Computed values

monoclinic Mg9Zn2O11HF (P21/m), (001)-oriented surface
functional: HSE06, as a correction to r2SCAN+rVV10
ionisation potential at the HSE06 level: 5.45 eV
depth of the HSE06 conduction band minimum below the vacuum level: 0.23 eV

orthorhombic Te2SO7 (Pmn21), scheme: MBD, parts: layers
functional: HSE06 without dispersion (on r2SCAN+D4's structures)
exfoliation energy (HSE06, no vdW correction): 22.5 meV Å⁻²